1. Rb2K2Na4Se3S [I4mm]: HSE06 hybrid DFT (remark: doubtful: it includes the strain energy of another functional's geometry) formation energy referenced to the P4mm phases of RbKNa₂Se₂ and RbKNa₂S₂ 3.617 meV/atom